Simulation summary

InAlO₃ (R3c, No. 161) by PBEsol -> hole mass (harmonic mean over directions) 2.688 m_e, shear modulus (Hill average) 101.8 GPa, Young's modulus (Hill average) 257.2 GPa, elastic constant C11 376.0 GPa, elastic constant C12 155.3 GPa, elastic constant C13 92.38 GPa
cassiterite (stannic oxide), (100) face, 7.2 Å thick by HSE06@PBE -> calculated band gap 2.93 eV [lab value: SnO2 (P42/mnm): band gap = 3.7 eV (n-type)]